Simulation summary

Dy2MnIr3 (P63/mmc)
functional: r²SCAN
remark: 4f moments left out
max. atomic moment: 3.47 Bohr magnetons
magnetization: 0.00 T
modulus of the electron spin polarization P(E_F): 0.00 %
energy advantage of parallel spin alignment over the best alternative arrangement: -85 meV per magnetic atom

monoclinic Ag16Hg7Se32Sn8Ta (Cm)
functional: r²SCAN+rVV10
max. atomic moment: 0.21 Bohr magnetons
magnetization: 0.00 T
energy advantage of parallel spin alignment over the best alternative arrangement: -10 meV per magnetic atom